DFT results

compound	space group	case	method	remark	result
Hg3S2Se	P3m1	(11-20) surface, 8.4 Å film	DFT-LDA	doubtful: the cells may differ in a second way, such as a distortion that only some of them made, so their differences needn't come from the stated change	calculated band gap 0.62 eV
Hf$_{3}$Ru$_{2}$Ir	#123	-	PET-OMat-S (machine-learned potential)	-	bulk modulus 195 GPa
ZrFe$_{3}$B$_{2}$	#191	Cr replacing Fe (CrFe), 1 in 18	r²SCAN	-	density of states within about 0.4 eV of the Fermi level 0.540 states/eV per atom; spin polarisation near the Fermi level -32.62 %; net spin moment of the cell 26.49 μB; largest spin moment on one atom 1.889 μB
IrCuAl6	P4/mmm	neutral Al vacancy (next to 8 Al and 4 Cu), 32-atom cell, from the pure elements	r2SCAN+rVV10	-	defect formation energy 0.83 eV
Ca$_{4}$Sn$_{2}$N	-	(001) thin film, about 7 Å thick (on the ordered crystal's own axes), with Cd for the outermost Ca	HSE	-	work function 4.37 eV
ScSbSe$_{2}$Te	-	As replacing Te (AsTe) (next to 3 Sb) in a sheet, 1 in 6	PET-MAD-S 1.6 (machine-learned potential)	-	substitution energy 0.24 eV
Ti$_{6}$O (0 1 0) surface	#65	8.1 Å film	PBEsol+DMFT	-	largest lasting moment of a d shell in the paramagnet 0.436 μB; largest instantaneous moment of a d shell 1.735 μB; mass enhancement of the quasiparticles 1.365
CaInClBr$_{2}$	#63	-	SOGGA	-	hole mass (harmonic mean over directions) 1.359 m_e
Rb$_{4}$Al$_{3}$InBi$_{4}$H$_{4}$	#156	-	MACE-MPA-0 (machine-learned potential)	-	energy of formation -0.25 eV per atom
Rb2KTcO4	I-4	(100) surface, 12.7 Å film	HSE	-	calculated band gap 1.78 eV
PdNiF$_{6}$ (10$\bar{1}$0) surface	#148	4.3 Å film	HSE	doubtful: the run may have ended in a false, metastable or unconverged electronic or spin state	work function 8.76 eV
CoAu$_{2}$Cu$_{3}$Sn$_{6}$	#156	-	HSE	-	density of states within about 0.4 eV of the Fermi level 0.344 states/eV per atom